Formula; Symmetry; Theory; Remark; Mixing energy relative to V₂CoNiSi₂ and V₂CoNiGe₂ in the P-4m2 structure [meV atom⁻¹]
Ni₂Co₂V₄SiGe₃; Fmm2; BLYP; doubtful: it includes the strain energy of another functional's geometry; -2.296